Calculated properties

## HfZrO4 (space group Pc), defect pair of Y substituting for Zr and the O vacancy, O site, CN = 1 Hf + 2 Zr, ⟨d⟩ = 2.11 Å, M = 0 μB (q = +1) and 1 μB (q = 0)
DD-r2SCAN + one-dimensional multiphonon theory with HSE06 coupling results
remark: other routes probably dominate; such values missed their lab check badly, and real capture can be far faster
direct NMP electron capture cross section, 300 K, charge state +1: 3.9e-16 cm²

## amorphous In-Ga-Zn-O (In:Ga:Zn = 3:2:1), O atom (neighbours Ga at 1.88 Å (which has 4 O), In at 2.14 Å (6 O), In at 2.23 Å (5 O), Ga at 2.24 Å (5 O)), quenched structure 2, no defects, broadening of 1 eV, energy axis shifted so the ZnO peak matches experiment
r2SCAN with a full core hole results
remark: such values missed their lab check; a learned potential made the glass
onset energy of the oxygen K-edge NEXAFS spectrum at the 0.25 Mb level: 532.24 eV
intensity-weighted mean energy of the O K-edge absorption (528–548 eV): 538.81 eV
O K-edge XANES peak energy (peak 1 of 3): 533.9 eV
O K-edge absorption peak energy (2nd of 3 peaks): 539.2 eV
O K-edge absorption peak energy (3rd of 3 peaks): 546.4 eV

## SiGe (F-43m) with O on 3.12% of the Ge sites (7.3×10²⁰ cm⁻³), ordered alloy, periodic array of neutral dopants, at the undoped r2SCAN lattice, site symmetry mm2, no spin-orbit coupling
HSE06 on r2SCAN geometries results
remark: not checked against measurements
conduction band velocity normalized to the undoped band's at the level one electron per dopant would reach (corrected for the dopant array's band folding): 0.95
spectral weight of the unfolded conduction band at the level corresponding to one electron per dopant: 76 %
O character of the conduction band at the Fermi level corresponding to one electron per dopant: 1.7 %
replaced-atom character of the undoped conduction band at the energy corresponding to a filling of one electron per dopant: 1.7 %

## monoclinic HfO2 (space group P21/c), S on O's site next to W on Hf's site, charge +1, spin 1/2, on the O site with 4 Hf at a mean 2.20 Å, about C1 symmetry, nucleus: Hf with 7 O at 2.05 to 2.24 Å, 3.42 Å from the atom with the most spin
DD-PBE0 on HSE06 geometries results
remark: hardly checked against measurements for such a metal; the isotropic part lacks core polarization
isotropic hyperfine coupling constant of ¹⁷⁷Hf: 24.0 MHz
¹⁷⁷Hf dipolar HFC A_dip (A∥ = A_iso + 2A_dip): 0.94 MHz

## gaseous Ru(Me-amd), name: (N,N'-dimethylacetamidinato)ruthenium
binary-encounter-Bethe (BEB) theory on Hartree-Fock orbitals with an ωB97M-V threshold results
remark: not checked against measurements; its ionization threshold is unsure; a ground state's spin is unsure
Maxwellian electron-impact ionization rate coefficient at T_e = 2 eV: 1.5e-15 m³/s
Maxwellian electron-impact ionization rate coefficient at T_e = 3 eV: 7.8e-15 m³/s

## diamond-cubic Ge (space group Fd-3m), Si on Ge's site next to interstitial H, in its lowest form at each charge
DFT-HSE06 results
charge-state transition level (-1/+1) referenced to the VBM: 0.29 eV
shift per unit pressure of the (+1/-1) defect level measured from the valence band edge, E_T − E_V: -28 meV/GPa
pressure coefficient of the (+1/-1) transition level relative to the conduction band, as depth below the CBM: 79 meV/GPa

## interstitial H2 in amorphous Ga-Zn-O (Ga:Zn = 5:1), average over sites adjacent to voids
DD-PBE0 + transition-state theory with r2SCAN prefactors results
remark: a learned potential made the glass; not checked against measurements
decimal logarithm of the per-second rate of the lowest-barrier step from H2 to a metal-bonded H plus a hydroxyl group at 100 °C, charge 0: 0.2

## 2H-AlN, Pt substituting for Al, charge +1, spin 1, about C3v symmetry, nucleus: N with 3 Al at 1.88 to 1.91 Å and 1 Pt at 2.05 Å, 2.05 Å from the atom with the most spin, mean of 3 alike
DFT-HSE06 results
¹⁴N principal hyperfine coupling constant (smallest in magnitude): 0.81 MHz
¹⁴N HFC principal value A_ii (second largest in magnitude): 6.23 MHz
largest-magnitude principal value of the ¹⁴N hyperfine tensor: 17.9 MHz
core-polarization contribution to the ¹⁴N isotropic hyperfine coupling constant: -7.07 MHz

## aqueous-phase Ge-O bond scission by H3PO4 in the SiGe oxide model cluster Ge(OH)3-OSiH3, 1 extra explicit H2O, etchant concentration 1 mol/L, stepwise via adduct
B3LYP-D4/C-PCM results
remark: this method missed its lab check
G(top) − G(bottom) at 25 °C for the two points that set the ωB97M-V barrier: 34.0 kJ mol⁻¹

## rearranged bare-surface C54-TiSi2(001) with 5.1 S atoms per nm² adsorbed, removal of one surface atom as SiS(g), in-plane supercell area: 1.57 nm2
r2SCAN+rVV10 results
remark: not checked against measurements; a rebuilt layer, which a real surface needn't reach; an upper bound
minimum removal energy over the sites sampled, any ligands coming from the surface: 4.73 eV

## non-crystalline HfO2 layer over a non-crystalline SiO2 underlayer, O atom (bonded to 1 H at 0.98 Å, 1 Si at 1.66 Å and 1 Hf at 2.35 Å; bonded to the added H; 0.7 Å into the amorphous SiO2 from the interface) at interstitial H (charge +1; 0.9 Å into the amorphous SiO2 from the interface) in a stack
r2SCAN ΔSCF on HSE06 geometries results
remark: atoms' shifts narrowly missed their lab check; one small model of the interface; includes this model's interface dipole
core-level shift (CLS) of O 1s from its mean binding energy inside the pristine (defect-free) amorphous HfO2: 3.13 eV

## (2×1)-reconstructed Si(100) surface with each dimer atom capped by a single Cl, etch step (*Si)2(*SiCl)SiCl + FNO(g) → (*Si)(*SiCl)SiClF + *Si(NO) (FNO breaking the Si-Si back bond), lateral cell size: 1.18 nm²
r2SCAN+rVV10 results
remark: its k-points omit Γ, so the gap may be too wide
vacuum-referenced highest occupied eigenvalue of the slab prior to the step: -6.21 eV
E_LUMO − E_vac of the slab before reaction: -4.71 eV

## β-phase Si3N4(0001) at coverages of 6.0 NH2 nm⁻² and 6.0 NH nm⁻², reaction N-SiH2(NHtBu)* + H → N-SiH(NHtBu)* + H2 (hydrogen abstraction by a radical; following N-H* + SiH2(NHtBu)2 → N-SiH2(NHtBu)* + tBuNH2; the grafted Si is bonded to one NH of the surface), computational cell spanning 1.50 nm^2
HSE06-D3(BJ)//r2SCAN+rVV10 results
remark: not checked against measurements
transition-state energy above the adsorbed reactants: 0.03 eV
ΔE_TS (vs. separated reactants): -0.02 eV
backward activation energy from the adsorbed product complex: 0.59 eV
maximum rise in energy from any state to a later one on the full reaction and desorption profile: 0.07 eV

## SiC (space group F-43m), interstitial B at the Si core of the 90° Shockley partial, Burgers vector 1/6⟨112⟩, line along ⟨110⟩, glide plane (111), core structure: glide set, with the double-period reconstruction, one defect per 12.3 Å of line
DFT-r2SCAN results
remark: this method missed its lab check in Si
defect–dislocation binding energy at E_F = E_V + 0.52 eV, positive for attraction: 2.29 eV
defect–dislocation binding energy at E_F = E_V + 1.72 eV, positive for attraction: 3.74 eV

## α-quartz GeO2, defect pair of Al substituting for Ge and an interstitial H atom, most stable configuration of each charge state
DD-r2SCAN results
remark: not checked against measurements
V_rel (q = +1, E_F = VBM): 3.0 Å3
relaxation volume in charge state +1 with the Fermi level at the conduction band minimum: 10.6 Å3

## InP (space group F-43m), ordered alloy with Mn on 1 of 8 In sites, neutral In7MnP8 cell of symmetry F-43m, in tension along [111], other stresses relaxed
RPBE results
tensile Cauchy stress σ at a strain of 1%: 0.83 GPa
tensile Cauchy stress σ at a strain of 2.5%: 2.10 GPa
tensile Cauchy stress σ at a strain of 5%: 4.10 GPa
tensile Cauchy stress σ at a strain of 7.5%: 5.97 GPa
tensile Cauchy stress σ at a strain of 10%: 7.62 GPa
tensile Cauchy stress σ at a strain of 12.5%: 8.91 GPa